DFT (PBE) predicts that Nb3Te4 (P63/m) has a density of states within about 0.4 eV of the Fermi level of 0.435 states/eV per atom.
TPSS gives Sn2GeC7 (Imm2) (remark: doubtful: it includes the strain energy of another functional's geometry) a formation energy of 0.96 eV per atom.